DFT results

- amorphous SiO2 with 4.1 OH per nm², bis(diethylamino)silane adsorbed on a full inhibitor layer of (dimethylamino)trimethylsilane (bound by SiMe3(NMe2) + H* → SiC3H9* + C2H7N; 2.8 per nm²), less one molecule per cell,, 1.45 nm² cell, gas at 10 Pa: transition-state theory on ωB97M-V//r2SCAN+rVV10 (remark: not checked against measurements; one patch of a glass that a learned potential made; the slab has a lower form; with estimated vibrations) log₁₀ of the equilibrium fractional surface coverage of the undissociated molecule at 250 °C, reactions excluded -7.9